At the ωB97X-D3(BJ) level, the product complex of the gas-phase ligand exchange BHBr2 + BH3 → BH2Br + BH2Br (in the singlet electronic state) shows a B-Br distance (bond that the reaction forms) of 1.93 Å and a B-Br Mayer bond order (bond that the reaction forms) of 1.23.